DFT results

We ran rev-vdW-DF2 on the surface reaction C5H5* → cyclo[CCHCHCHCH]* + H* over Ni(111) (remark: not checked against measurements) and found that its reaction energy for separately adsorbed reactants and products is 0.67 eV.
We ran RPBE//rev-vdW-DF2 on the bond scission of adsorbed Ti(C<sub>2</sub>H<sub>5</sub>)Cl<sub>3</sub> that gives TiCl<sub>3</sub>* and C<sub>2</sub>H<sub>5</sub>* on the Al-terminated (110) surface of Al<sub>3</sub>Ti (remark: this method puts whole depositions too far uphill) and found that its reaction energy for separately adsorbed reactants and products is 0.04 eV.
When the surface step NH<sub>3</sub>* + O* → NH<sub>2</sub>* + OH* on the (0001) face of ruthenium is calculated with r²SCAN+rVV10//rev-vdW-DF2 (remark: not checked against measurements), the reaction energy for separately adsorbed reactants and products is 0.57 eV.
We ran rev-vdW-DF2 on the surface step CHCHCHCHCHCHCHCH* + O* → CHCHCHCHCHCHCCH* + OH* on the (111) face of copper (remark: not checked against measurements) and found that its reaction energy for separately adsorbed reactants and products is 0.00 eV.
We ran rev-vdW-DF2 on the reaction HCO* → CH* + O* on Si-terminated tetragonal MoSi2(112) (remark: not checked against measurements; the surface itself rearranges) and found that its reaction energy for separately adsorbed reactants and products is -1.39 eV.
When the reaction Mo((CH3)3CN)2(CH3NCH2)(N(CH3)2)* → Mo((CH3)3CN)2(N(CH3)2)* + CH3NCH2* on Si-terminated Mo3Si(110) is calculated with rev-vdW-DF2 (remark: this method puts whole depositions too far uphill), the reaction energy for separately adsorbed reactants and products is -0.69 eV.
We ran r²SCAN+rVV10//rev-vdW-DF2 on CH3CNC* decomposition to CH3C* + CN* on an Ni-terminated δ-Ni2Si(100) slab with axes labelled so that b < a < c (remark: not checked against measurements) and found that its reaction energy for separately adsorbed reactants and products is -0.53 eV.
We ran rev-vdW-DF2 on the reaction Ta((CH3)3CN)(NH3)* → Ta(NH3)* + (CH3)3CN* on N-terminated ε-TaN(10-11) (remark: this method puts whole depositions too far uphill) and found that its reaction energy for separately adsorbed reactants and products is -0.01 eV.
We ran optB88-vdW//rev-vdW-DF2 on the reaction Si2* → 2 Si* on Al/Rh-terminated RhAl(110) (remark: not checked against measurements; an adsorbate's atoms are at most weakly bonded to each other) and found that its reaction energy for separately adsorbed reactants and products is -0.10 eV.
When the reaction [C5H7O2]* + Hf(NO3)4 → NO3* + [C5H7O2]Hf(NO3)3 at a full inhibitor layer of acetylacetone (enol) (bound by Hacac + NH2* → C5H7O2* + NH3; 3.4 per nm²), less one molecule per cell, on amorphous Si<sub>3</sub>N<sub>4</sub>, surface groups: 4.3 NH<sub>2</sub>/nm² + 4.3 NH/nm² (cell footprint 1.16 nm²) is calculated with ωB97M-V//r²SCAN+rVV10 (remark: not checked against measurements; its edge-sharing tetrahedra may be unusually reactive; one patch of a glass that a learned potential made; the slab has a lower form), the energy of the adsorbed products relative to the separated reactants is -1.50 eV.
When the reaction MoCl4* → MoCl3* + Cl* (further dissociation; following MoCl5 → MoCl4* + Cl*; the grafted Mo is bonded to four W of the surface) on bare W(110) (1.13 nm² cell) is calculated with RPBE//r²SCAN+rVV10 (remark: not checked against measurements), the reaction energy to the product at the most stable site found is -0.12 eV.
We ran r²SCAN+rVV10//rev-vdW-DF2 on loss of a C atom from CH<sub>2</sub>C* to the Mo(321) surface, leaving CH<sub>2</sub>* + C* (remark: not checked against measurements) and found that its reaction energy for separately adsorbed reactants and products is 0.18 eV.
We ran rev-vdW-DF2 on the reaction Ti(NH2)Cl3* → Ti(NH)Cl3* + H* on N/Ti-terminated TiN(100) (remark: this method puts whole depositions too far uphill) and found that its reaction energy for separately adsorbed reactants and products is 0.87 eV.
We ran rev-vdW-DF2//r²SCAN+rVV10 on the reaction [C5H7O2]* + Mo(C6H6)2 → [C5H7O2]Mo(C6H6)* + C6H6 at a full inhibitor layer of acetylacetone (enol) (bound by Hacac + OH* → C5H7O2* + H2O; 3.6 per nm²), less one molecule per cell, on amorphous Al2O3 with 7.2 OH per nm² (1.11 nm² cell) (remark: not checked against measurements; a structure isn't fully relaxed; one patch of a glass that a learned potential made; the slab has a lower form) and found that its energy of the adsorbed products relative to the separated reactants is 0.62 eV and its reaction energy from the separated reactants to the separated products is 0.85 eV.
We ran optB88-vdW//rev-vdW-DF2 on the reaction Rh(cod)* → Rh(cyclo[CCH2CH2CHCHCH2CH2CH])* + H* on Rh(211) (cod: 1,5-cyclooctadiene) (remark: this method puts whole depositions too far uphill) and found that its reaction energy for separately adsorbed reactants and products is -0.15 eV.
When the reaction N2* → 2 N* on Si-terminated TiSi(210) (axes b < c < a) is calculated with optB88-vdW//rev-vdW-DF2 (remark: not checked against measurements), the reaction energy for separately adsorbed reactants and products is -1.78 eV.
We ran r²SCAN+rVV10 on the reaction Si-H* + SiHCl3 → Si-SiHCl2* + HCl on H-capped silicon (100)-(2×1) surface, one H on each atom of the dimers (cell footprint 1.18 nm²) (remark: not checked against measurements) and found that its energy of the adsorbed products relative to the separated reactants is 0.45 eV, its reaction energy from the separated reactants to the separated products is 0.60 eV and its by-product desorption energy is 0.15 eV.
When dissociation of adsorbed SiHOC(CF<sub>3</sub>)(CHC(CF<sub>3</sub>)(O)) into adsorbed SiOC(CF<sub>3</sub>)(CHC(CF<sub>3</sub>)(O)) and an adsorbed H atom on the (111) surface of Ir is calculated with rev-vdW-DF2 (remark: not checked against measurements), the reaction energy for separately adsorbed reactants and products is -0.02 eV.
We ran optB88-vdW//rev-vdW-DF2 on the reaction CN* → C* + N* on Si/Ti-terminated C54-TiSi2(131) (axes a < b < c) (remark: not checked against measurements; the surface itself rearranges) and found that its reaction energy for separately adsorbed reactants and products is -0.70 eV.
When the reaction [C6H6N]* + HfI4 → I* + [C6H6N]HfI3 at a full inhibitor layer of aniline (bound by aniline + OH* → C6H6N* + H2O; 4.2 per nm²), less one molecule per cell, on a-HfO<sub>2</sub> (6.7 OH/nm²) (cell footprint 1.19 nm²) is calculated with HSE06-D3(BJ)//r²SCAN+rVV10 (remark: not checked against measurements; in the adsorbed product the ligand only bridges to the surface; one patch of a glass that a learned potential made), the energy of the adsorbed products relative to the separated reactants is -0.48 eV.
When the reaction SiC* → C* + Si* on Si-terminated PtSi(011) (axes b < a < c) is calculated with r²SCAN+rVV10//rev-vdW-DF2 (remark: not checked against measurements), the reaction energy for separately adsorbed reactants and products is 0.63 eV.
When the elementary step Si(CH<sub>3</sub>)<sub>2</sub>(OC(CH<sub>3</sub>)(CHC(CH<sub>3</sub>)(O)))* → Si(CH<sub>3</sub>)<sub>2</sub>* + acac* over Co(0001) (acac: acetylacetonate) is calculated with r²SCAN+rVV10//rev-vdW-DF2 (remark: not checked against measurements; its magnetic state may differ from rev-vdW-DF2's), the reaction energy for separately adsorbed reactants and products is 0.11 eV.
When the decomposition of adsorbed Mo((CH<sub>3</sub>)<sub>3</sub>CNH)(NH) to adsorbed Mo(NH) and (CH<sub>3</sub>)<sub>3</sub>CNH on the (001) surface of β-Mo<sub>2</sub>N terminated by molybdenum and nitrogen is calculated with rev-vdW-DF2 (remark: this method puts whole depositions too far uphill; the program warned about an electronic state), the reaction energy for separately adsorbed reactants and products is 1.02 eV.
We ran rev-vdW-DF2//r²SCAN+rVV10 on the reaction PH3 → PH2* + H* (with the H going to the surface's O, opening one of the surface's Si-O bonds) on a-SiO<sub>2</sub> (4.1 OH/nm²) (cell footprint 1.45 nm²) (remark: not checked against measurements; one patch of a glass that a learned potential made; the slab has a lower form) and found that its energy of the adsorbed products relative to the separated reactants is 0.69 eV.
We ran rev-vdW-DF2 on C-O bond scission in adsorbed CO to give C* + O* on Ni/Si-terminated NiSi(111) (remark: not checked against measurements; the surface itself rearranges) and found that its reaction energy for separately adsorbed reactants and products is -1.06 eV.
We ran RPBE//rev-vdW-DF2 on AlH(CH<sub>3</sub>)Cl_ads → AlH(CH<sub>3</sub>)_ads + Cl_ads on aluminum-terminated RuAl(100) (remark: this method puts whole depositions too far uphill) and found that its reaction energy for separately adsorbed reactants and products is 0.43 eV.
When the etch step *OH + *OH → *O + H2O(g) (H2O forming from OH and a neighbouring OH; once the site has reacted with 2 HBr) on (001)-oriented tetragonal SrTiO<sub>3</sub> with a clean TiO<sub>2</sub>-terminated surface (simulation cell with a 1.21 nm² cross-section parallel to the surface) is calculated with RPBE//r²SCAN+rVV10 (remark: not checked against measurements; the initial surface may have a lower form), the E<sub>rxn</sub> to the isolated products is 1.02 eV and the surface reaction energy before product desorption is 0.61 eV.
When the reaction NH3* + Cl* → NH2* + HCl* on Co/Si-terminated CoSi2(110) is calculated with optB88-vdW//rev-vdW-DF2 (remark: not checked against measurements), the reaction energy for separately adsorbed reactants and products is 0.82 eV.
We ran r²SCAN+rVV10//rev-vdW-DF2 on the *Al(CH<sub>3</sub>CH(CH<sub>2</sub>)CH<sub>3</sub>)3 + *Ti(CH<sub>3</sub>)Cl<sub>3</sub> → *Al(CH<sub>3</sub>CH(CH<sub>2</sub>)CH<sub>3</sub>)3Cl + *Ti(CH<sub>3</sub>)Cl<sub>2</sub> step over the Al-terminated γ-TiAl (110) facet (remark: this method puts whole depositions too far uphill; the energy of spin polarization is rev-vdW-DF2's; the slab's lower magnetic state isn't used) and found that its reaction energy for separately adsorbed reactants and products is 0.48 eV.
When the reaction Hf-O + HF → Hf-F + H-O of one molecule with one Hf-O bond in HfAl<sub>2</sub>O<sub>5</sub> in the amorphous state (attack at the Hf of one HfO7 unit, 2.29 Å bond taken as typical, leaving O shared by 3 Hf at 94° and 103° to this bond) is calculated with rev-vdW-DF2 on r²SCAN+rVV10 geometries (remark: the same calculation in r2SCAN+rVV10 missed its lab check on reaction energies; a learned potential made the glass; other bonds change too; the search is unsure in glasses with a metal; the molecule falls apart with no barrier), the energy of reaction from the separated gas molecule and glass, negative when energetically favored is -0.35 eV.
When the reaction SiClN(CH3)2* → SiN(CH3)2* + Cl* on Si-terminated IrSi(011) (axes b < a < c) is calculated with r²SCAN+rVV10//rev-vdW-DF2 (remark: not checked against measurements), the reaction energy for separately adsorbed reactants and products is 0.46 eV.
We ran RPBE//rev-vdW-DF2 on the surface reaction CpAl(N(CH<sub>3</sub>)<sub>2</sub>)2(ads) → Al(N(CH<sub>3</sub>)<sub>2</sub>)2(ads) + Cp(ads) on Al/Ir-terminated IrAl(110) (remark: this method puts whole depositions too far uphill) and found that its reaction energy for separately adsorbed reactants and products is -0.61 eV.